Calculated properties

* AuMoTi2 (110) surface (Fm-3m, #225), 11.1 Å slab: r²SCAN electronic density of states near the Fermi level (within about 0.2 eV) 0.767 states/eV per atom
* GaRaAs (11-20) surface (P3m1, #156), 8.7 Å slab: PET-MAD-S 1.6 (machine-learned potential) surface energy γ 0.39 J/m^2
* MnFrBr3 (10-10) surface (P6_3/mmc, #194), 6.6 Å slab: HSE06 (remark: not the ground state) EA 1.78 eV
* BaSeS (P2_1/m, #11): HSEsol theoretical band gap 1.75 eV
* rock-salt scandium monosulfide (Fm-3m, #225), point defect Sn_Sc, on 1 of 16 sublattice sites: AM05 (remark: doubtful: it includes the strain energy of another functional's geometry) substitution energy 4.20 eV
* Lu4Te3S4 (C2/m): B1WC median optical transition energy E_med 5.466 eV
* ZrHfC (11-20) surface (P3m1, #156), 6.5 Å slab: HISS (remark: doubtful: it includes the strain energy of another functional's geometry) surface energy γ 2.59 J/m^2
* AuTaHf2 (P4/mmm, #123): r²SCAN enthalpy of formation -0.25 eV atom⁻¹
* SnBiSe (P3m1), neutral B interstitial, 24-atom cell, from the pure elements: r²SCAN (remark: doubtful: it includes the strain energy of another functional's geometry) defect formation enthalpy ΔHf 2.58 eV
* Cu5Sb, (010) surface slab, roughly 8 Å in thickness, outermost Sb sites occupied by As: r²SCAN work function φ 4.50 eV
* Sn2AlPd6 (10-10) surface (P-62m, #189), 6.1 Å slab: GGA-PBEsol electronic density of states near the Fermi level (within about 0.2 eV) 0.369 states/eV per atom
* Ga2ZnCu9 (P4/mmm, #123), point defect H_i (q = 0), 48-atom supercell: r2SCAN+rVV10 electronic density of states near the Fermi level (within about 0.4 eV) 0.265 states/eV per atom
* Bi2GaIn8 (010) surface (Immm, #71), 8.0 Å slab: HSE06 work function φ 3.93 eV
* CoAuNa2O4 (010) surface (Amm2, #38), 3.6 Å slab: GGA-PBEsol (remark: not the ground state) EA 3.56 eV
* ordered Sr0.5Ca0.5I2 (P2/m, #10), 2D sheet, thickness of 2 layers: HISS+SOC theoretical band gap 5.02 eV
* Ti3B2 (P4/mbm, #127): MS1 electronic density of states near the Fermi level (within about 0.4 eV) 0.917 states/eV per atom
* Na2MnSiO4 (sodium manganese silicate) (Pc, #7), point defect Li_Na (site 1 of 2), on 1 of 8 sublattice sites: r2SCAN+rVV10 theoretical maximum gap around the Fermi energy 2.004 eV, theoretical ε(lowest unoccupied) − ε(highest occupied) 2.004 eV
* ordered In0.8Al0.2N (100) surface (I-4m2, #119), 6.9 Å slab: LDA (remark: doubtful: the cells may differ in a second way, such as a distortion that only some of them made, so their differences needn't come from the stated change) theoretical band gap 0.59 eV
* AlGaS2Se (Cc): r2SCAN-L enthalpy of formation -0.95 eV atom⁻¹
* Sn2TaS3Se3 (P3m1, #156): r2SCAN+D3(BJ) enthalpy of formation -0.66 eV atom⁻¹
* Pd2MgSr (R-3m, #166): vdW-DF-C09 cell volume per atom 22.3 Å3/atom
* Bi2S2Se, point defect As_Se in a sheet, on 1 of 7 sublattice sites: HISS valence band maximum below the vacuum level 6.92 eV
* L10 PtCo: PBEsol+DMFT max. long-lived d moment (PM state) 1.229 μ_B, highest instantaneous on-site magnetic moment of the d electrons 1.784 μ_B
* AgYNa2I6 (R3, #146), point defect O_i (q = 0), 30-atom simulation cell, with respect to the elemental phases: r²SCAN defect formation enthalpy ΔHf -0.53 eV
* RhMoZr6 (100) surface (I4/mmm, #139), 9.3 Å slab: r²SCAN average nearest-neighbor distance 2.810 Å, film thickness (nucleus to nucleus) 6.993 Å, separation of the closest pair of atoms 2.691 Å
* Ga3Co2Sc (Cmcm, #63): vdW-DF-cx enthalpy of formation -0.43 eV atom⁻¹
* PtNi2Sn4 (R-3m), (10-11) surface, 10.7 Å film: GGA-PBEsol surface energy γ 1.05 J/m^2
* SnAgY2 (P4/mmm, #123), point defect V_Y (q = 0), 32-atom supercell: HSE06 electronic density of states near the Fermi level (within about 0.4 eV) 0.540 states/eV per atom
* wurtzite-stannite copper cadmium tin sulfide: HSE06 theoretical ε(lowest unoccupied) − ε(highest occupied) 1.266 eV
* CaMg2PBi (P3m1), (11-20) surface, 4.5 Å film: HISS EA 2.88 eV
* Y3AuAl3Ge2 (P31m), Hf substituting for Y, 1 in 9: r2SCAN+D3(BJ)-ATM substitution energy 1.24 eV
* CuNiSr2As2 (P-6m2, #187), point defect V_Cu (q = 0), 24-atom supercell: r²SCAN mean outward NN displacement Δr around the defect 0.018 Å, maximum atomic displacement in the host lattice 0.065 Å